Simulation summary

formula  symmetry  case  method  remark  ²⁹Si isotropic hyperfine coupling constant [MHz]  anisotropic part b of the silicon-29 hyperfine interaction (where A∥ = a + 2b) [MHz]
diamond cubic Si  Fd-3m  Zn on Si's site, charge -1, spin 1/2, about Cs symmetry, nucleus: Si with 4 Si at 2.35 to 2.36 Å, 5.98 Å from the atom with the most spin  r²SCAN on HSE06 geometries  the isotropic part lacks core polarization  -11.3  -3.51
4H-SiC  P63mc  Cl on C's site next to a vacancy of Si, 4H polytype, charge +2, spin 3/2, on the hexagonal site of Si and the quasi-cubic site of C, about Cs symmetry, nucleus: Si with 4 C at 1.85 to 1.89 Å, 1.85 Å from the atom with the most spin, mean of 2 alike  HSE06  a state with opposed spins is lower; the ground state is unsure; the isotropic part lacks core polarization  11.0  0.12
β-Si<sub>3</sub>N<sub>4</sub>  -  H at an interstitial site neighboring P replacing Si, charge -1, spin 1/2, about C1 symmetry, nucleus: Si with 4 N at 1.74 to 1.75 Å, 3.0 Å from the atom with the most spin  r²SCAN on HSE06 geometries  this charge is never the stable one; the isotropic part lacks core polarization  -34.5  -1.69
alpha-quartz SiO<sub>2</sub>  -  Cu at an interstitial site neighboring C replacing Si, charge 0, spin 1/2, about C2 symmetry, nucleus: Si with 4 O at 1.59 to 1.67 Å, 3.76 Å from the atom with the most spin, mean of 2 alike  DD-PBE0 on HSE06 geometries  the isotropic part lacks core polarization  0.67  -0.28
zinc-blende SiGe  F-43m  B on Ge's site next to a vacancy of Si, an ordered alloy, charge 0, spin 1/2, about Cs symmetry, nucleus: Si with 4 Ge at 2.39 to 2.43 Å, 5.95 Å from the atom with the most spin, mean of 2 alike  r²SCAN on HSE06 geometries  the isotropic part lacks core polarization  -23.0  -4.15
alpha-Al<sub>2</sub>O<sub>3</sub>  R-3c, rhombohedral  Al-site vacancy neighboring Si replacing Al, charge 0, spin 1, about C1 symmetry, nucleus: Si with 6 O at 1.75 to 1.88 Å, part of the defect, 3.8 Å from the atom with the most spin  HSE06  the isotropic part lacks core polarization  0.37  -0.18
sinoite (Si<sub>2</sub>N<sub>2</sub>O)  -  N-site vacancy neighboring an O-on-N antisite defect, charge -1, spin 1/2, about C1 symmetry, nucleus: Si with 1 O at 1.64 Å and 3 N at 1.69 to 1.75 Å, 3.31 Å from the atom with the most spin  PBEsol on HSE06 geometries  the isotropic part lacks core polarization  -66.0  -3.40